First-principles data

Crystal & Space group & Method & Shear modulus [GPa] & Young's modulus [GPa] \\
\hline
CaCuSF & P4/nmm & r²SCAN & 41 & 105 \\
BaAl2ZrO6 & C2/c & r²SCAN & 66 & 170 \\
Pa2ZrN3 & Immm & r²SCAN & 101 & 258 \\
RbHf5N6 & P63/mmc & r²SCAN & 105 & 266 \\
Ni6Sc2O9 & P-31m & r2SCAN+U & 94 & 241 \\
Ra3ZnTe4 & Pnma & r2SCAN+rVV10 & 12 & 32 \\
Tl4Ti3S14 & C2/c & r2SCAN+rVV10 & 11 & 30 \\
Sc6Al4B9 & P-3m1 & r²SCAN & 95 & 228 \\
Fe2NiPt2Al & P2/m & r²SCAN & 92 & 238 \\
Ag3Ti2S6 & R-3 & r2SCAN+rVV10 & 10 & 29 \\
Nb3Sb2Te5 & Pn-3m & r2SCAN+rVV10 & 71 & 173 \\
Hf5Hg3N3 & P63mc & r²SCAN & 69 & 180 \\
cubic perovskite BaNbO3 & Pm-3m & r²SCAN & 100 & 253 \\
Zr5Pb2B8 & P3m1 & r²SCAN & 129 & 308 \\
Ba2Sr4Y3W6N18 & Immm & r²SCAN & 79 & 202 \\
Cs2TiTeS2 & Cmcm & r²SCAN & 13 & 34 \\
Ca3WO6 (tricalcium tungstate) & R3 & r²SCAN & 58 & 150 \\
Ge2Sb2O9 & C2/c & r²SCAN & 111 & 277 \\
Y2WN2 & P4/nmm & r²SCAN & 127 & 311 \\
Mg2Co2NiSi & Cmcm & PBEsol & 76 & 194 \\
CsZr2N3 & I4/mmm & r²SCAN & 67 & 175 \\
2H-vanadium diselenide & - & r2SCAN+rVV10 & 25 & 62 \\
SiTe2 (silicon ditelluride) & I-43m & r²SCAN & 7 & 18 \\
Mn4NiSb2 & I4/mcm & r²SCAN & 36 & 93 \\